Calculated properties

compound & space group & functional & remark & result \\
\hline
InAlSeS₂ & Cmc2₁, #36 & HSE & - & calculated band gap 2.54 eV \\
Y3Mg4Ag4 & Immm & r²SCAN & metallic, and in good metals electrons carry most of the heat & B/G 4.21; longitudinal wave speed cL 3.87 km/s; transverse acoustic velocity 1.64 km/s; vm 1.86 km/s; characteristic Debye temperature Θ 194 K; minimum lattice contribution to the thermal conductivity 0.49 W/mK \\
HfAu8 & I4/mmm & r²SCAN & - & Vzz(Hf) -6.44 ×10²¹ V/m²; electric field gradient asymmetry η at the hafnium nucleus 0.00; absolute value of eQV_zz/h at the hafnium nucleus 525 MHz; Hf NQR frequency ν_NQR (highest line) 112 MHz \\
La₅YCo₃ & C2/m, #12 & r²SCAN & - & Vzz(Y) 7.05 ×10²¹ V/m²; electric field gradient asymmetry η at the yttrium nucleus 0.65 \\
Mg3ZnGa2 & Ibam & r²SCAN & - & mean Bader effective charge QB of Mg 1.50 e; mean Bader effective charge QB of Zn -0.41 e; mean Bader effective charge QB of Ga -2.04 e \\
Na₃MgIn₃I₈ & R-3m, #166 & r²SCAN+rVV10 & - & In 5s electron count per atom (filled states) 2.0; band center ε_5s − E_VBM of occupied In states -3.02 eV; In 5p electron count per atom (filled states) 1.0; I 5p electron count per atom (filled states) 5.5; band center ε_5p − E_VBM of occupied I states -2.40 eV \\
Hg₃UF₆ & P-31m, #162 & r²SCAN+rVV10 & - & unsigned on-site spin magnetic moment (U, w/ SOC) 0.81 μ_B; total ms (with SOC) 1.04 μB per formula unit \\
NaNbB4 & P6/mmm & r²SCAN & - & Vzz(Na) -1.15 ×10²¹ V/m²; electric field gradient asymmetry η at the sodium nucleus 0.00; absolute value of eQV_zz/h at the sodium nucleus 2.89 MHz; Na NQR frequency ν_NQR (highest line) 1.45 MHz; Vzz(Nb) 4.68 ×10²¹ V/m²; electric field gradient asymmetry η at the niobium nucleus 0.00 \\
C6H16AuBF4N4 & C2/c & r²SCAN+rVV10 shifted to the HSE06 gap & - & refractive index in the long-wavelength limit 1.70; electronic dielectric constant 2.89; refractive index at 589 nm 1.78; birefringence in the long-wavelength limit 0.040; refractive-index anisotropy at 589 nm 0.177; Vd 6.2 \\
SbAs2 & C2/m & r²SCAN+rVV10 & - & As 4p electron count per atom (filled states) 3.2; occupied As 4p band centre relative to EF -4.04 eV \\
Cs₂Na₂B₁₀O₁₇ & C2/c, #15 & r²SCAN & - & E_above_hull 0.0 meV atom⁻¹; cohesive energy of the solid 6.24 eV atom⁻¹; density ρ 3.01 g cm⁻³ \\
RuO₂ & P4₂/mnm, #136 & HSE & - & electron effective mass along the lightest direction 0.43 m0; largest eigenvalue of the electron effective-mass tensor 0.70 m0; density of states effective mass for electrons 2.0 m0; CB effective density of states at room temperature 7e+19 cm^-3; effective hole mass 1.5 m0; smallest principal hole effective mass 1.4 m0 \\